SevenNet-l3i5 (machine-learned potential) run on Cd2MgS2Te (space group I-4m2) finished: bulk modulus K = 46 GPa
PET-OMAD-S+D3(BJ) (machine-learned potential) run on RbKSe (space group P42/mmc, tetragonal) finished: bulk modulus K = 20 GPa